Calculated properties

[EV93] GeSi3 (001) surface [Pmmn, No. 59], H-capped slab of thickness 21.9 Å: valence band maximum below the vacuum level = 4.53 eV